At the DFT (r2SCAN) level, a Zn atom (bonded to 4 O; 3.67 Å from the defect) at an O vacancy holding one H (charge +1; as H on metal; the missing O was bonded to 4 Zn; nearest metals Zn at 1.8 Å, Zn at 1.8 Å, Zn at 2.0 Å, Zn at 2.4 Å and Zn at 3.1 Å) in non-crystalline In-Zn oxide of metal composition In:Zn = 1:2 (remark: not checked against measurements; a learned potential made the glass; without the cell's charged background, about 0.2 eV higher per unit of positive charge; with the core hole its sign may differ) shows an initial-state Zn 1s binding-energy shift (relative to its element's mean in the defect-free film) of 0.08 eV and an initial-state Zn 1s binding-energy shift (relative to the same atom without the defect) of 0.05 eV.
According to DFT (r2SCAN), a Zn atom (bonded to 3 O; to 4 O without the defect; 3.84 Å from the defect) at an O vacancy holding two H (charge 0; as two H on metals; the missing O was bonded to 2 Ga and 1 Zn; nearest metals Ga at 1.7 Å, Ga at 2.9 Å, Ga at 3.1 Å, Zn at 3.6 Å and Ga at 3.7 Å) in amorphous Ga-Zn oxide (Ga:Zn = 1:1) (remark: not checked against measurements; a learned potential made the glass; includes a lasting rearrangement of the glass; with the core hole its sign may differ) has an initial-state Zn 1s binding-energy shift (relative to its element's mean in the defect-free film) of 0.38 eV and an initial-state Zn 1s binding-energy shift (relative to the same atom without the defect) of 0.89 eV.
At the DFT (r2SCAN) level, a Zn atom (bonded to 4 O; 3.85 Å from the defect) at interstitial H (charge -1; as H on metal; nearest metals Zn at 1.6 Å, Zn at 1.7 Å, Zn at 2.8 Å, Zn at 3.1 Å and Zn at 3.2 Å) in non-crystalline In-Zn oxide of metal composition In:Zn = 1:3 (remark: not checked against measurements; a learned potential made the glass; usually not the lowest form at this charge; includes a lasting rearrangement of the glass; without the cell's charged background, about 0.2 eV higher per unit of positive charge; with the core hole its sign may differ) shows an initial-state Zn 1s binding-energy shift (relative to its element's mean in the defect-free film) of -0.16 eV and an initial-state Zn 1s binding-energy shift (relative to the same atom without the defect) of -0.36 eV.
According to DFT (r2SCAN), a Zn atom (bonded to 5 O; 3.21 Å from the defect) at an O vacancy holding one H (charge -1; as H on metal; the missing O was bonded to 1 In, 2 Ga and 1 Zn; nearest metals Ga at 1.5 Å, Zn at 1.7 Å, In at 2.4 Å, Ga at 2.5 Å and Ga at 2.9 Å) in amorphous InGaZnO4 (remark: not checked against measurements; a learned potential made the glass; it may ionize in a larger cell; metals trap two of the electrons, and in HSE06 such forms are almost never as stable as charge +1; without the cell's charged background, about 0.2 eV higher per unit of positive charge; with the core hole its sign may differ) has an initial-state Zn 1s binding-energy shift (relative to its element's mean in the defect-free film) of -0.16 eV and an initial-state Zn 1s binding-energy shift (relative to the same atom without the defect) of -0.05 eV.
According to DFT (r2SCAN), a Zn atom (neighbours O at 2.00, 2.01 and 2.06 Å; H at 1.64 Å; nearest metal Ga at 2.74 Å; 1.64 Å from the defect) at interstitial H (charge -1; as H on metal; nearest metals Zn at 1.6 Å, Ga at 1.8 Å, Ga at 2.4 Å, Ga at 2.8 Å and Ga at 2.9 Å) in amorphous In-Ga-Zn oxide (In:Ga:Zn = 1:4:1) (remark: not checked against measurements; a learned potential made the glass; usually not the lowest form at this charge; includes a lasting rearrangement of the glass; without the cell's charged background, about 0.2 eV higher per unit of positive charge; with the core hole its sign may differ) has an initial-state Zn 1s binding-energy shift (relative to its element's mean in the defect-free film) of 0.82 eV and an initial-state Zn 1s binding-energy shift (relative to the same atom without the defect) of 0.11 eV.
At the DFT (r2SCAN) level, a Zn atom (bonded to 4 O; 3.74 Å from the defect) at an O vacancy holding one H (charge -1; as H on metal; the missing O was bonded to 1 Ga and 2 Zn; nearest metals Ga at 1.8 Å, Zn at 1.9 Å, Zn at 2.5 Å, Ga at 2.9 Å and Zn at 3.4 Å) in amorphous In-Ga-Zn oxide (In:Ga:Zn = 1:3:6) (remark: not checked against measurements; a learned potential made the glass; it may ionize in a larger cell; metals trap two of the electrons, and in HSE06 such forms are almost never as stable as charge +1; without the cell's charged background, about 0.2 eV higher per unit of positive charge; with the core hole its sign may differ) shows an initial-state Zn 1s binding-energy shift (relative to its element's mean in the defect-free film) of 0.32 eV and an initial-state Zn 1s binding-energy shift (relative to the same atom without the defect) of 0.09 eV.
At the DFT (r2SCAN) level, a Zn atom (bonded to 5 O; 2.71 Å from the defect) at interstitial H (charge +1; as a hydroxyl; nearest metals In at 2.5 Å, In at 2.6 Å, Ga at 2.6 Å, Zn at 2.7 Å and In at 2.7 Å) in amorphous 2:1:3 indium-gallium-zinc oxide (remark: not checked against measurements; a learned potential made the glass; without the cell's charged background, about 0.2 eV higher per unit of positive charge; with the core hole its sign may differ) shows an initial-state Zn 1s binding-energy shift (relative to its element's mean in the defect-free film) of 0.64 eV and an initial-state Zn 1s binding-energy shift (relative to the same atom without the defect) of 0.23 eV.
According to DFT (r2SCAN), a Zn atom (bonded to 4 O and 1 H; to 4 O without the defect; 2.12 Å from the defect) at an O vacancy with one H 2.1 Å away (charge -1; as H on metal; the missing O was bonded to 3 In and 1 Zn; the metals nearest to the vacant site are Zn at 1.7 Å, In at 1.7 Å, In at 2.1 Å, In at 2.6 Å and Zn at 3.6 Å) in amorphous In-Ga-Zn oxide (In:Ga:Zn = 2:1:2) (remark: not checked against measurements; a learned potential made the glass; it may ionize in a larger cell; metals trap two of the electrons, and in HSE06 such forms are almost never as stable as charge +1; without the cell's charged background, about 0.2 eV higher per unit of positive charge; with the core hole its sign may differ) has an initial-state Zn 1s binding-energy shift (relative to its element's mean in the defect-free film) of -0.03 eV and an initial-state Zn 1s binding-energy shift (relative to the same atom without the defect) of -0.07 eV.
At the DFT (r2SCAN) level, a Zn atom (bonded to 4 O; 3.57 Å from the defect) (the lower in shift of 2 such) at an O vacancy (charge 0; the missing O was bonded to 1 In and 3 Zn; nearest metals Zn at 1.7 Å, Zn at 1.7 Å, Zn at 1.7 Å, In at 2.5 Å and In at 3.4 Å) in non-crystalline In-Zn oxide of metal composition In:Zn = 1:5 (remark: not checked against measurements; a learned potential made the glass; with the core hole its sign may differ) shows an initial-state Zn 1s binding-energy shift (relative to its element's mean in the defect-free film) of -0.09 eV and an initial-state Zn 1s binding-energy shift (relative to the same atom without the defect) of -0.10 eV.
At the DFT (r2SCAN) level, a Zn atom (bonded to 5 O; 3.74 Å from the defect) at interstitial H (charge -1; as a hydroxyl; nearest metals Ga at 2.5 Å, Zn at 2.5 Å, Zn at 2.6 Å, Ga at 2.7 Å and In at 2.9 Å) in amorphous 1:3:2 indium-gallium-zinc oxide (remark: not checked against measurements; a learned potential made the glass; metals trap two of the electrons, and in HSE06 such forms are almost never as stable as charge +1; includes a lasting rearrangement of the glass; without the cell's charged background, about 0.2 eV higher per unit of positive charge; with the core hole its sign may differ) shows an initial-state Zn 1s binding-energy shift (relative to its element's mean in the defect-free film) of 0.01 eV and an initial-state Zn 1s binding-energy shift (relative to the same atom without the defect) of -0.06 eV.
At the DFT (r2SCAN) level, a Zn atom (bonded to 4 O; 3.39 Å from the defect) at an O vacancy holding one H (charge +1; as H on metal; the missing O was bonded to 1 In and 2 Zn; nearest metals Zn at 1.8 Å, In at 2.1 Å, Zn at 2.4 Å, Zn at 3.4 Å and Zn at 3.5 Å) in non-crystalline In-Zn oxide of metal composition In:Zn = 1:1 (remark: not checked against measurements; a learned potential made the glass; the structure isn't a minimum in HSE06; without the cell's charged background, about 0.2 eV higher per unit of positive charge; with the core hole its sign may differ) shows an initial-state Zn 1s binding-energy shift (relative to its element's mean in the defect-free film) of 0.08 eV and an initial-state Zn 1s binding-energy shift (relative to the same atom without the defect) of 0.05 eV.
At the DFT (r2SCAN) level, a Zn atom (bonded to 4 O; 3.96 Å from the defect) at an O vacancy holding one H (charge +1; as H on metal; the missing O was bonded to 2 In and 2 Zn; nearest metals In at 1.8 Å, In at 2.1 Å, Zn at 2.4 Å, Zn at 2.7 Å and Zn at 2.9 Å) in amorphous In-Ga-Zn oxide (In:Ga:Zn = 5:1:6) (remark: not checked against measurements; a learned potential made the glass; includes a lasting rearrangement of the glass; without the cell's charged background, about 0.2 eV higher per unit of positive charge; with the core hole its sign may differ) shows an initial-state Zn 1s binding-energy shift (relative to its element's mean in the defect-free film) of 0.05 eV and an initial-state Zn 1s binding-energy shift (relative to the same atom without the defect) of -0.06 eV.
At the DFT (r2SCAN) level, a Zn atom (neighbours O at 2.00, 2.02 and 2.03 Å; H at 1.64 Å; nearest metal Zn at 2.86 Å; 1.64 Å from the defect) at interstitial H (charge -1; as H on metal; nearest metals Zn at 1.6 Å, Zn at 1.8 Å, Zn at 2.7 Å, Zn at 3.0 Å and Ga at 3.1 Å) in amorphous 1:1:4 indium-gallium-zinc oxide (remark: not checked against measurements; a learned potential made the glass; usually not the lowest form at this charge; without the cell's charged background, about 0.2 eV higher per unit of positive charge; with the core hole its sign may differ) shows an initial-state Zn 1s binding-energy shift (relative to its element's mean in the defect-free film) of 0.22 eV and an initial-state Zn 1s binding-energy shift (relative to the same atom without the defect) of 0.31 eV.
According to DFT (r2SCAN), a Zn atom (bonded to 4 O; 2.92 Å from the defect) at an O vacancy (charge 0; the missing O was bonded to 4 Zn; nearest metals Zn at 1.3 Å, Zn at 1.7 Å, Zn at 1.8 Å, Zn at 2.9 Å and Zn at 3.5 Å) in non-crystalline Ga-Zn oxide of metal composition Ga:Zn = 1:5 (remark: not checked against measurements; a learned potential made the glass; with the core hole its sign may differ) has an initial-state Zn 1s binding-energy shift (relative to its element's mean in the defect-free film) of -0.25 eV and an initial-state Zn 1s binding-energy shift (relative to the same atom without the defect) of -0.18 eV.
According to DFT (r2SCAN), a Zn atom (bonded to 5 O; 2.77 Å from the defect) at interstitial H (charge -1; as H on metal; nearest metals In at 1.9 Å, In at 2.0 Å, Zn at 2.3 Å, Zn at 2.8 Å and In at 3.2 Å) in amorphous 3:1:2 indium-gallium-zinc oxide (remark: not checked against measurements; a learned potential made the glass; usually not the lowest form at this charge; without the cell's charged background, about 0.2 eV higher per unit of positive charge; with the core hole its sign may differ) has an initial-state Zn 1s binding-energy shift (relative to its element's mean in the defect-free film) of -0.16 eV and an initial-state Zn 1s binding-energy shift (relative to the same atom without the defect) of -0.01 eV.
At the DFT (r2SCAN) level, a Zn atom (bonded to 5 O; to 4 O without the defect; 2.41 Å from the defect) at an O vacancy holding two H (charge +2; as one H on metal and a hydroxyl; the missing O was bonded to 4 Zn; nearest metals Zn at 1.8 Å, Zn at 1.9 Å, Zn at 2.1 Å, Zn at 2.4 Å and Zn at 3.4 Å) in non-crystalline Ga-Zn oxide of metal composition Ga:Zn = 1:2 (remark: not checked against measurements; a learned potential made the glass; without the cell's charged background, about 0.2 eV higher per unit of positive charge; with the core hole its sign may differ) shows an initial-state Zn 1s binding-energy shift (relative to its element's mean in the defect-free film) of 0.08 eV and an initial-state Zn 1s binding-energy shift (relative to the same atom without the defect) of 0.24 eV.